Simulation summary

With r²SCAN+rVV10, we obtain for Rb₃PbF₇ (Cm) a volume per atom of 19.3 Å³ per atom.